First-principles data

At the transition-state theory on optB88-vdW//r²SCAN+rVV10 (no better than guessing on published processes) level, the initial uptake of MoO2Cl2 after the inhibitor trichloro(propyl)silane (100 Pa; a layer with a one-molecule gap in each cell wherever it stays) on bare Mo(110) vs. amorphous Si<sub>3</sub>N<sub>4</sub> (4.3 nm⁻² NH<sub>2</sub>, 4.3 nm⁻² NH) (precursor at 10 Pa) (remark: r2SCAN+rVV10 missed its lab check on sticking probabilities; first steps on ideal surfaces, not a film's selectivity; one patch of a glass that a learned potential made; the slab has a lower form; this approach missed its lab check on selectivity; uptake on Mo(110) may be too high; uptake on Si3N4 is rough) shows a log10 of the uptake rate on Mo(110) over that on Si3N4 (250 °C) of 9.1 and a log10 of the uptake rate on Mo(110) over that on Si3N4 (400 °C) of 8.0.